First-principles data

r²SCAN+rVV10 gives the reaction Hf(NMe2)4 → Hf(NMe2)3* + NMe2* (dissociative adsorption) on bare Ir(111) (1.02 nm² cell) (remark: crowded by its periodic images; the saddle covers only a later part of the step) a Bader charge of the reacting Ir atom at the transition state of 0.21 e, a Bader charge of the reacting Hf atom at the transition state of 2.25 e and a Bader charge of the reacting N atom at the transition state of -1.03 e.